Computed values

Formula & Space group & System & Theory & Remark & Result \\
\hline
Ga DB (N_3 back-bonds) with added H, Si₃N₄ on polar GaN, near-interface & - & 0.6 Å into the GaN from interface 1, the Ga face, (0001), of GaN against Si3N4 & r2SCAN & one site in one model; a lower structure may be missing; not checked against measurements & binding energy with respect to free atomic hydrogen for a mid-gap Fermi level in GaN (positive means favourable) 2.75 eV \\
O vacancy with added NH near the interface of amorphous HfO₂ on amorphous SiO₂ & - & 1.2 Å into the amorphous HfO2 from interface 1 & r2SCAN & one site in one model; its depth differs with its charge; not checked against measurements & NH binding energy (positive = bound) vs. the free radical, charge state +1 before and after 4.42 eV \\
silicon carbide & F4̄3m & Fe on Si's site at the Si core of the 90° Shockley partial, Burgers vector 1/6⟨112⟩, line along ⟨110⟩, glide plane (111), core structure: glide set, with the double-period reconstruction, one defect per 12.3 Å of line & dielectric-dependent r2SCAN hybrid on r2SCAN geometries & the same calculation in r2SCAN missed its lab check in Si & Eb to the dislocation (Eb > 0 attractive), EF at midgap, q_core = 0, q_bulk = -1 1.82 eV \\
bare Cu(100) & - & Cl atom (bonded to B, and to 2 Cu of the surface) of intact adsorbed BCl3, coverage 0.99 per nm² & RPBE ΔSCF on r2SCAN+rVV10 geometries & not checked against measurements & BE(Cl 2p3/2) + Φ(adsorbate-free surface) − BE(Cl 2p3/2, Cl bonded to B in BCl₃ gas) -2.90 eV \\
amorphous indium gallium zinc oxide with an atomic ratio of In:Ga:Zn = 2:3:1 & - & Ga atom (bonded to 4 O; 2.77 Å from the defect) at interstitial H (charge -1; as a hydroxyl; nearest metals Ga at 2.4 Å, Ga at 2.5 Å, In at 2.6 Å, Ga at 2.8 Å and In at 3.2 Å) & LAK on r2SCAN geometries & such values missed their lab check; a learned potential made the glass; the structure isn't a minimum in HSE06; metals trap two of the electrons, and in HSE06 such forms are almost never as stable as charge +1 & NQCC C_Q for Ga-71 18.9 MHz \\
ruthenium metal & P6₃/mmc & Mn-N pair (Mn on Ru's site and interstitial N), 96-site supercell, 3.35 Å apart, sharing 3 host neighbours, N beside 6 Ru & RPBE on rescaled r2SCAN geometries & not checked against measurements; the functionals find different magnetic states & binding energy of the complex (positive if association is favoured) 0.096 eV \\
pristine (0001) facet of β-phase Si₃N₄ & - & Cl atom (bonded to Cl) of intact adsorbed Cl2, coverage 0.67 per nm² & r2SCAN ΔSCF on r2SCAN+rVV10 geometries & not checked against measurements; the surface is metastable, as it has a lower form; at best metastable, as a reacted form is lower & ΔBE_initial(Cl 2p3/2) vs Cl bonded to Cl in gas-phase Cl₂ -0.71 eV \\
HZO & Pc & O-site C adjacent to O-site C, polar orthorhombic phase, Hf and Zr in alternate (001) planes, charge +1, spin 1/2, on the O site with 2 Hf and 2 Zr at a mean 2.19 Å and the O site with 2 Hf and 2 Zr at a mean 2.19 Å, about C1 symmetry, nucleus: Zr with 6 O at 1.97 to 2.43 Å and 2 C at 2.28 to 2.32 Å, 2.28 Å from the atom with the most spin & r2SCAN on HSE06 geometries & not checked against measurements; this charge is never the stable one & e²qQ/h (⁹¹Zr) 69.2 MHz \\
x = 1.75 composition of a-SiOₓ modeled by Si₄₀O₇₀ & - & reaction Si-O + HBr → Si-Br + H-O of one molecule with one Si-O bond, at one 1.64 Å bond picked for a low product, with the attacked Si bonded to 4 O, and the leaving O to 2 Si at an angle of 128° to the bond & r2SCAN+rVV10 & the glass is a bond-switching model; a higher saddle may lie on the way & calculated E_LUMO − E_HOMO at Γ for the TS cell 4.94 eV \\
boron nitride & F4̄3m & N-site C adjacent to N-site O, charge +1, spin 1/2, about C1 symmetry, nucleus: N with 4 B at 1.56 to 1.59 Å, 2.51 Å from the atom with the most spin & PBEsol on HSE06 geometries & - & isotropic ¹⁴N hfcc 3.35 MHz; axial part b of the ¹⁴N hyperfine interaction (A∥ = a_iso + 2b) 2.80 MHz; ¹⁴N nuclear quadrupole coupling constant 0.27 MHz; atomic spin population (Voronoi partitioning) 0.045 electrons \\
gallium(III) arsenide & - & As-site O adjacent to As-site S, charge +1, spin 1/2, about Cs symmetry, nucleus: O with 3 Ga at 2.01 Å, part of the defect, 3.01 Å from the atom with the most spin & HSE06 & this charge is never the stable one & atomic p spin population ρp (PAW sphere) 0.033 electrons \\
C-type yttria & - & Y-site Bi, on the Y site with 6 O neighbours at a mean 2.28 Å, net spin 0 μB at charge -2 and 1 μB at charge -3, in a metastable form at charge -3 & HSE06 & one charge is never the lowest (negative U); one charge would lose its carrier to a band; from an extrapolated curve; such values missed their lab check & relaxation energy in charge state -3, from the equilibrium geometry of charge state -2 1.34 eV; SHR in charge state -3, from the geometry of charge state -2 58 \\
amorphous Ta₄₀W₃₅Si₂₅ with one added P atom & - & relaxed from the largest voids, mean over sites & r2SCAN & a learned potential made the glass & QB(P) at the TS of the lowest-Ea hop -1.42 e; Bader volume of P at the transition state of the easiest hop 17.0 Å^3; magnetic moment of P at the easiest hop's saddle 0 μB; shortest interatomic distance to P at the saddle point of the minimum-barrier jump 2.33 Å \\
tetragonal BaTiO₃(001) thin film (space group P4mm) with platinum (001) top and bottom electrodes shorted together & - & 17 cation planes thick, ending in BaO, fcc Pt strained to fit the film, abrupt single-domain model, with La in place of all the outermost cations at its top interface, polarized away from the top interface, planes counted from the interface that the polarization points away from & r2SCAN+rVV10 & not checked against measurements & local density of states at the Fermi energy in cation plane 1 0.043 per eV per cation; local density of states at the Fermi energy in cation plane 2 0.013 per eV per cation; local density of states at the Fermi energy in cation plane 3 0.00036 per eV per cation; local density of states at the Fermi energy in cation plane 4 0.00066 per eV per cation; local density of states at the Fermi energy in cation plane 5 2.6e-05 per eV per cation; local density of states at the Fermi energy in cation plane 6 5e-05 per eV per cation \\
Si₂H₆(ads) → SiH₃SiH₂(ads) + H(ads) over EtCp-precovered (1.9 per nm²) Co/Si-terminated CoSi(100) & - & 1.56 nm² cell & harmonic transition-state theory on optB88-vdW//rev-vdW-DF2 & the same calculation in rev-vdW-DF2 missed its lab check on clean surfaces' barriers & log10 of the site-normalized backward rate constant in s⁻¹ at unit coverages, 300 °C 8.0; log10 of the reactive sticking coefficient at 300 °C, neglecting site blocking by the layer 0.0 \\
the reaction CH2NH* → CH2N* + H* on Al-terminated D023-ZrAl3(110) & - & - & RPBE//rev-vdW-DF2 & not checked against measurements & reaction energy for separately adsorbed reactants and products -0.36 eV \\
a Si dangling bond (backed by two Si and one O) near the interface of HfO2 on Si(001) & - & 0.4 Å into the Si from interface 1, the upper (001) face of Si against HfO2, total charge 0, reaction: Si-F + H2O → Si-OH + HF & HSE06 & one path at one site in one model; an end point may not be fully relaxed; more than one step, with one saddle converged; not checked against measurements & barrier for the forward reaction 0.74 eV \\
SiO2 on the polar faces of 4H-SiC & - & C atom (bonded to 3 Si at 1.85 to 1.86 Å; 2.3 Å from the defect's centre; 3.9 Å into the 4H-SiC from the interface at the Si face (0001) of 4H-SiC) at a Si vacancy with added 2 H (charge 0; 3.0 Å into the 4H-SiC from the interface at the Si face (0001) of 4H-SiC) in a stack & HSE06 & one small model of the interface & IAO partial charge on C in the ground state -0.84 e \\
a Ge dangling bond (backed by three Ge) with N in place of the Ge near the interface of GeO2 on Ge(001) & - & 1.4 Å into the Ge from interface 2 & TASK & one site in one model; a metastable level in HSE06; the same calculation in HSE06 missed its lab check & 0/-1 CTL with respect to the VBM of Ge 0.19 eV; -1/-2 CTL with respect to the VBM of Ge 0.26 eV \\
O-modified H:Si₀.₅Ge₀.₅(100)-(2×1) (19.6 O adsorbed per nm², initially one H per dimer atom) & - & removal of one surface atom as SiO(g), 1.23 nm² cell & r2SCAN+rVV10 & not checked against measurements; a rebuilt layer, which a real surface needn't reach; an upper bound; one random arrangement of the alloy & ΔE_rem (minimum over sites found, any ligands supplied by the surface) 5.91 eV \\
the gas-phase oxidative addition Rh(C2H4)(acac) + N2H4 → Rh(C2H4)(acac)(NH2)2 & - & acac: acetylacetonate & ωB97X-D3(BJ) & - & atomic charge of Rh in the first reactant from Hirshfeld population analysis 0.33 e; length of the reacting N–N bond in the second reactant 1.42 Å; Mayer bond order of the reacting N–N bond in the second reactant 1.08; second reactant's Hirshfeld charge on the reaction-site nitrogen atom -0.23 e \\
B1-phase AlN with Sb occupying 4.17% of cation sites & - & stress-free, one quasi-random Al46Sb2N48 cell & r2SCAN+rVV10 & - & ECN of Al 5.9; average bond distance of Al to its bonded neighbors 2.033 Å; ECN of Sb 6.0; average bond distance of Sb to its bonded neighbors 2.224 Å; ECN of N 5.9; average bond distance of N to its bonded neighbors 2.037 Å \\
O vacancy near the interface of amorphous Al₂O₃ on monolayer WSe₂ & - & 4.8 Å into the amorphous Al2O3 from interface 1, at a site bonded to 3 Al & TASK & one site in one model; includes a wider rearrangement of the stack; a lower structure may be missing; the same calculation in HSE06 missed its lab check & effective Hubbard correlation energy U of the defect at charge +1 -1.28 eV \\
antipolar orthorhombic (Pbca) ZrO2 with Sc on 3.12% of the cation sites and V on 3.12% of the cation sites & - & stress-free, one quasi-random Zr30ScVO64 cell & r2SCAN & not checked against measurements & shortest lattice parameter of the pseudocubic cell 5.033 Å; intermediate pseudocubic lattice parameter 5.090 Å; longest pseudocubic lattice parameter 5.258 Å \\
zinc(II) selenide & - & Zn vacancy defect, net spin 1 μB at charge -1 and 0 μB at charge -2 & HSE06 & such values missed their lab check & effective vibrational quantum ħΩ at charge -1 along the generalized coordinate Q between charge states -1 and -2 11 meV; relaxation energy in charge state -2, from the equilibrium geometry of charge state -1 0.32 eV; SHR in charge state -2, from the geometry of charge state -1 22; effective vibrational quantum ħΩ at charge -2 along the generalized coordinate Q between charge states -1 and -2 13 meV; emission FWHM at 0 K for electron capture in charge state -1 0.18 eV \\
gaseous MoH(CH2CHCHCH2)2(CH3) & - & - & ωB97X-D3(BJ) & - & dipole moment μ 0.85 D \\
a-InGaO (In:Ga = 1:2) & - & O atom (bonded to 1 In and 3 Ga; 3.38 Å from the defect) at an O vacancy (charge 0; the missing O was bonded to 3 In and 1 Ga; nearest metals In at 1.7 Å, Ga at 2.1 Å, In at 2.3 Å, In at 2.4 Å and Ga at 3.0 Å) & r2SCAN & such values missed their lab check; a learned potential made the glass & ¹⁷O quadrupolar coupling constant C_Q 1.92 MHz; asymmetry parameter η of the electric field gradient tensor 0.51 \\
isolated slab with 6 metal-atom layers built from bulk P21/c HfO₂ in the (1̄11) orientation & - & bare, doped with 2 Dy for Hf and 1 O vacancy per 44 Å² cell, dopants in the second cation layer & r2SCAN+rVV10 & not checked against measurements; includes a move of the O vacancy to the surface & d_min(Dy–V_O) 4.53 Å \\
Al(C2H5)3Cl adsorbed on Al/Ru-terminated RuAl(110) & - & - & rev-vdW-DF2 & a bond is so stretched that an adsorbate may be little more than its pieces; some starts fell apart, so it may be short-lived & minimum adsorbate–surface Al–Ru distance 2.59 Å; shortest bond from adsorbate Al to surface Al 2.95 Å; minimum adsorbate–surface C–Ru distance 2.25 Å; minimum adsorbate–surface H–Ru distance 1.84 Å; minimum adsorbate–surface Cl–Ru distance 2.47 Å; minimum adsorbate–surface Cl–Al distance 2.69 Å \\
rock salt lead(II) selenide & - & B interstitial defect, in the growth that favours it most, with chemical potentials relative to the elements of 0 eV for B & r2SCAN+rVV10 with HSE06 band edges + a hydrogenic model with r2SCAN's band mass & a lower state may be missing; not checked against measurements & E_form at the VBM (q = 0) 3.42 eV \\
CH3CC adsorbed on Al/Ni-terminated NiAl(110) precovered with 5.3 Al(CH3) per nm² & - & 0.94 nm² cell & rev-vdW-DF2 & - & net Bader charge of the adsorbate -1.03 e; ΔΦ_ads -0.25 eV; wavenumber of the stiffest harmonic adsorbate mode 2994 cm-1 \\
fluorinated wurtzite ZnO(10-10), with 11.9 F per nm² & - & ligand transfer F* + CH3OH → OCH3* + HF, which hands OCH3 to a top Zn atom (originally bonded to 4 F and 1 O), 1.34 nm² cell & r2SCAN+rVV10 & this method missed its lab check on barriers; a higher saddle may lie on the way; the surface is metastable, as it has a lower form & intrinsic activation energy (relative to the adsorbed reactant) 0.64 eV; ΔETS (relative to the separated reactants) -0.37 eV; reverse activation barrier relative to the adsorbed products 0.09 eV; overall activation energy with desorption included, taken as the largest climb from any state to a later one 0.97 eV \\